Formula, Symmetry, Method, Enthalpy of formation [eV/atom]
tetragonal CsAgPo, P4/nmm, LDA, -0.5
FrPtF6, R-3m, r2SCAN, -1.9